Calculated properties

1. HgLiTe (100) (space group #62), 7.8 Å film: DFT-PBE (remark: doubtful: the cells may differ in a second way, such as a distortion that only some of them made, so their differences needn't come from the stated change) γ_surf 0.39 J m⁻²
2. ZnWO4 (001) (space group #13), 7.5 Å film: DFT-PBEsol (remark: doubtful: it includes the strain energy of another functional's geometry) γ_surf 1.36 J m⁻²
3. LaY3O6 (11-20) (space group #156), 3.7 Å film: DFT-r2SCAN γ_surf 1.20 J m⁻²
4. LaCoAl4 (space group Pmma), (001) surface, 20.8 Å film: PET-OMat-S (machine-learned potential) γ_surf 0.94 J m⁻²
5. beta-TaNO (space group P21/c), (001) surface, 7.7 Å film: AM05 (remark: doubtful: it includes the strain energy of another functional's geometry) γ_surf 1.83 J m⁻²
6. TiS (10-10) (space group #194), 11.1 Å film: MACE-MPA-0 (machine-learned potential) γ_surf 0.94 J m⁻²
7. BaSeS3 (space group P21/m), (100) surface, 16.3 Å film: PBE+D3 (remark: doubtful: it includes the strain energy of another functional's geometry) γ_surf 0.44 J m⁻²
8. Fe (001) (space group #225), 6.8 Å film: DFT-PBE (remark: doubtful) γ_surf 3.30 J m⁻² [measured: Fe (phase not stated): mean surface energy 2 J/m² (solid, at elevated temperature)]
9. rock-salt NaF (001), 9.3 Å film: revPBE+D3(BJ) γ_surf 0.59 J m⁻²
10. GaAlB2N4 (11-20) (space group #156), 7.2 Å film: RPBE (remark: doubtful: it includes the strain energy of another functional's geometry) γ_surf 0.38 J m⁻²
11. TiW2 (0001) (space group #164), 8.2 Å film: PET-MAD-S 1.6 (machine-learned potential) γ_surf 4.07 J m⁻²
12. InGa2Al2As5 (010) (space group #8), 6.2 Å film: DFT-r2SCAN (remark: doubtful: it includes the strain energy of another functional's geometry) γ_surf 0.77 J m⁻²